monoclinic ZrO2 [P21/c, #14], Se incorporated on the O sublattice, most favourable atomic arrangement for each defect charge by hybrid DFT (HSE06) (remark: the supercell may bias an open shell's anisotropy; not checked against measurements) => P_min (q = -1, EF at VBM), lowest principal value of the elastic dipole tensor Pij (P > 0 for expansion) 0.9 eV, intermediate principal value of the elastic dipole tensor (positive = expansive) for charge state -1, Fermi level at the VBM 13.5 eV, P_max(q = -1, EF = E_VBM), largest eigenvalue of the elastic dipole tensor (positive = expansion) 27.6 eV
Si, substitutional Zr impurity, most favourable atomic arrangement for each defect charge by DD-r2SCAN => lowest principal elastic dipole moment at charge 0 (positive sign: defect expands the lattice) -7.4 eV, P2 (q = 0), elastic dipole tensor eigenvalue with P1 ≤ P2 ≤ P3 (positive for expansion) 10.0 eV, maximum eigenvalue of the elastic dipole tensor Pij for q = 0 (positive = expansive) 10.0 eV
4H-SiC, complex of a H interstitial and P incorporated on the Si sublattice, most favourable atomic arrangement for each defect charge by DFT (r2SCAN) (remark: not checked against measurements) => lowest principal elastic dipole moment at charge 0 (positive sign: defect expands the lattice) -1.1 eV, P2 (q = 0), elastic dipole tensor eigenvalue with P1 ≤ P2 ≤ P3 (positive for expansion) 0.3 eV, maximum eigenvalue of the elastic dipole tensor Pij for q = 0 (positive = expansive) 2.2 eV
theta-Al2O3, O vacancy, most favourable atomic arrangement for each defect charge by DD-r2SCAN (remark: not checked against measurements) => P_min (q = +2, EF at VBM), lowest principal value of the elastic dipole tensor Pij (P > 0 for expansion) -1.0 eV, intermediate principal value of the elastic dipole tensor (positive = expansive) for charge state +2, Fermi level at the VBM -0.3 eV, P_max(q = +2, EF = E_VBM), largest eigenvalue of the elastic dipole tensor (positive = expansion) 11.1 eV
hexagonal close-packed Ti, complex of the vacancy and a substitutional Ag impurity, at the global minimum of its migration energy profile by DFT (r2SCAN) (remark: a rival form or path lies close; the same calculation in PBEsol missed its lab check) => lowest principal value of the force dipole tensor (positive when it dilates the crystal) -5.4 eV, median of the three elastic dipole tensor eigenvalues (positive when the crystal tends to expand) -3.9 eV, largest principal value of the elastic dipole tensor (positive for lattice expansion) -3.3 eV
polar orthorhombic HfO2 [Pca21, #29], complex of the Hf vacancy and F incorporated on the O sublattice, most favourable atomic arrangement for each defect charge by hybrid DFT (HSE06) (remark: not checked against measurements) => P_min (q = -1, EF at VBM), lowest principal value of the elastic dipole tensor Pij (P > 0 for expansion) -1.5 eV, intermediate principal value of the elastic dipole tensor (positive = expansive) for charge state -1, Fermi level at the VBM 7.9 eV, P_max(q = -1, EF = E_VBM), largest eigenvalue of the elastic dipole tensor (positive = expansion) 14.9 eV
beta-Ga2O3, Ca incorporated on the Ga sublattice, most favourable atomic arrangement for each defect charge by HSEsol (remark: the supercell may bias an open shell's anisotropy; not checked against measurements) => P_min (q = +1, EF at VBM), lowest principal value of the elastic dipole tensor Pij (P > 0 for expansion) 5.3 eV, intermediate principal value of the elastic dipole tensor (positive = expansive) for charge state +1, Fermi level at the VBM 13.1 eV, P_max(q = +1, EF = E_VBM), largest eigenvalue of the elastic dipole tensor (positive = expansion) 18.3 eV
wurtzite AlN [P63mc], interstitial P, in the lowest form on its migration path by DFT-PBEsol (remark: not checked against measurements) => P_min (q = -1, EF at VBM), lowest principal value of the elastic dipole tensor Pij (P > 0 for expansion) 18.9 eV, intermediate principal value of the elastic dipole tensor (positive = expansive) for charge state -1, Fermi level at the VBM 31.1 eV, P_max(q = -1, EF = E_VBM), largest eigenvalue of the elastic dipole tensor (positive = expansion) 31.2 eV
diamond (C), Fe interstitial, at the global minimum of its migration energy profile by hybrid DFT (HSE06) (remark: the same calculation in r2SCAN missed its lab check) => P_min (q = +1, EF at VBM), lowest principal value of the elastic dipole tensor Pij (P > 0 for expansion) 22.8 eV, intermediate principal value of the elastic dipole tensor (positive = expansive) for charge state +1, Fermi level at the VBM 36.7 eV, P_max(q = +1, EF = E_VBM), largest eigenvalue of the elastic dipole tensor (positive = expansion) 68.8 eV
ZnGaInO4 [P2/m, #10], Os incorporated on the Ga sublattice, chemically ordered cations, lowest-energy relaxed structure in each charge state by DFT (r2SCAN) (remark: the supercell may bias an open shell's anisotropy; not checked against measurements) => P_min (q = +2, EF at VBM), lowest principal value of the elastic dipole tensor Pij (P > 0 for expansion) 7.3 eV, intermediate principal value of the elastic dipole tensor (positive = expansive) for charge state +2, Fermi level at the VBM 8.9 eV, P_max(q = +2, EF = E_VBM), largest eigenvalue of the elastic dipole tensor (positive = expansion) 15.8 eV
α-quartz SiO2, Fe incorporated on the Si sublattice, most favourable atomic arrangement for each defect charge by HSEsol (remark: the supercell may bias an open shell's anisotropy; not checked against measurements) => P_min (q = +1, EF at VBM), lowest principal value of the elastic dipole tensor Pij (P > 0 for expansion) -1.8 eV, intermediate principal value of the elastic dipole tensor (positive = expansive) for charge state +1, Fermi level at the VBM -1.2 eV, P_max(q = +1, EF = E_VBM), largest eigenvalue of the elastic dipole tensor (positive = expansion) -0.2 eV
C54 TiSi2 [Fddd, #70], Ti on the Si site by DFT-PBEsol (remark: not checked against measurements) => lowest principal value of the force dipole tensor (positive when it dilates the crystal) 0.7 eV, median of the three elastic dipole tensor eigenvalues (positive when the crystal tends to expand) 4.0 eV, largest principal value of the elastic dipole tensor (positive for lattice expansion) 11.6 eV